DFT results

Crystal; Symmetry; Case; Method; Result
NiAs-type CrSb; P63/mmc; (11-20) surface, 6.0 Å film; DFT-PBE; surface formation energy 1.07 J m⁻²
ordered MgIn0.5Ga1.5O4; R-3m; -; SevenNet-l3i5 (machine-learned potential); volume 11.4 Å³ per atom